rhombohedral Nb<sub>4</sub>V<sub>3</sub>C<sub>6</sub>(02-21) surface in R3, No. 146 was studied in DFT (r2SCAN), where its surface energy per unit area equals 2.43 J/m².
tetragonal Ni<sub>2</sub>BiTe in P4mm, No. 99 was studied in DFT (r2SCAN), where its density ρ equals 8.90 g/cc, its cohesive energy equals 3.46 eV per atom and its electronic DOS g(E<sub>F</sub>) equals 0.845 per eV per atom.
Within DFT (r2SCAN), cubic RbPtTe in P2<sub>1</sub>3, No. 198 is found to have an E<sub>f</sub> of -0.66 eV per atom.
Within DFT (r2SCAN), CsRbCa2TiTa2O10 in P21 is found to have an E<sub>f</sub> of -3.09 eV per atom.
CsRh4Pd6Zn4As4 in I4/mmm was studied in r²SCAN+rVV10, where its surface energy γ of the lowest-energy face in its most stable termination equals 0.48 J/m² and its work function ϕ of the energetically favoured termination of the easiest-to-form crystal face equals 1.00 eV.
triclinic Li<sub>3</sub>MgNbO<sub>5</sub>(10-1) surface in P-1, No. 2 was studied in DFT (r2SCAN), where its surface energy per unit area equals 1.07 J/m².
orthorhombic Y<sub>3</sub>ReO<sub>7</sub> in C222<sub>1</sub>, No. 20 was studied in DFT (r2SCAN), where its density ρ equals 6.48 g/cc, its signed distance to the hull of all other phases (positive above) equals 21 meV atom⁻¹ and its cohesive energy equals 6.81 eV per atom.
trigonal Na<sub>3</sub>Ge<sub>3</sub>SbSi<sub>2</sub>O<sub>14</sub>(10-11) surface in P321, No. 150 was studied in DFT (r2SCAN), where its surface energy per unit area equals 1.18 J/m².
Within DFT (r2SCAN), tetragonal TiGaAl<sub>2</sub>(101) surface in I4/mmm, No. 139 is found to have a surface energy per unit area of 1.74 J/m².
tetragonal OsInGa<sub>2</sub>(111) surface in P4<sub>2</sub>/mnm, No. 136 was studied in r²SCAN+rVV10, where its surface energy per unit area equals 1.42 J/m².
Within DFT (r2SCAN), orthorhombic Rh<sub>5</sub>In<sub>6</sub> in Immm, No. 71 is found to have a density ρ of 10.31 g/cc, a signed distance to the hull of all other phases (positive above) of 6 meV atom⁻¹, a cohesive energy of 4.29 eV per atom and an electronic DOS g(E<sub>F</sub>) of 0.39 per eV per atom.
Within r²SCAN+rVV10, trigonal ordered WTe<sub>0.5</sub>SeS<sub>0.5</sub> in P3m1, No. 156 is found to have an E<sub>f</sub> of -0.52 eV per atom.
Within DFT (r2SCAN), tetragonal LaAcCoAlO<sub>6</sub> in P4<sub>2</sub>/mmc, No. 131 is found to have an E<sub>f</sub> of -3.07 eV per atom.
triclinic MnGa<sub>3</sub>Al<sub>4</sub>O<sub>12</sub> in P-1, No. 2 was studied in r²SCAN+U, where its B<sub>0</sub> equals 236 GPa.
Within DFT (r2SCAN), the (001) surface of Y3W2SbO12 in P2 is found to have a surface energy per unit area of 0.88 J/m².
triclinic TaNb<sub>38</sub>O<sub>40</sub> in P1, No. 1 was studied in DFT (r2SCAN), where its signed distance to the hull of all other phases (positive above) equals 23 meV atom⁻¹ and its electronic DOS g(E<sub>F</sub>) equals 0.34 per eV per atom.
Within DFT (r2SCAN), orthorhombic Re<sub>7</sub>MnB<sub>16</sub>(001) surface in Pmma, No. 51 (spin-unpolarized) is found to have an E<sub>vac</sub> − E<sub>F</sub> of 4.41 eV.
tetragonal BaLaHOF<sub>2</sub> in P4/nmm, No. 129 was studied in r²SCAN+rVV10, where its net magnetization equals 0.00 μ_B/atom.
Within DFT (r2SCAN), K2PaTaO6 in Fm-3m is found to have a computed band-gap energy of 3.63 eV.
Within DFT (r2SCAN), tetragonal Co<sub>3</sub>RuPd<sub>2</sub> in P4mm, No. 99 is found to have a B<sub>0</sub> of 198 GPa.
Within DFT (r2SCAN), PbBiVO5 in P-1 (elements: metals) is found to have a minimum site-exchange energy of two unlike atoms of 0.19 eV.
Within DFT (r2SCAN), monoclinic Cs<sub>3</sub>Rb<sub>2</sub>Ti<sub>8</sub>O<sub>18</sub> in Pm, No. 6 is found to have an electronic DOS g(E<sub>F</sub>) of 0.166 per eV per atom.
Within r²SCAN+U, tetragonal CoTiTaO<sub>6</sub>(211) surface in P4<sub>2</sub>nm, No. 102 (spin-unpolarized) (remark: may be polar) is found to have a surface energy per unit area of 1.46 J/m².
Within DFT (r2SCAN), tetragonal ThOs<sub>2</sub>P<sub>2</sub>(101) surface in P4/nmm, No. 129 is found to have a surface energy per unit area of 1.75 J/m².